Simulation summary

Within DFT-PBE, CdAl2Se4 (space group Fd-3m) is found to have a m_e* of 0.08 m_e. Within DFT-PBE, SnO2 (tin dioxide) (space group P3221, no. 154) is found to have a formation energy per atom of -1.25 eV per atom. Measurements on SnO2 (tetragonal, P42/mnm) find a formation enthalpy of -577.63 kJ/mol, or -1.9956 eV/atom (298 K).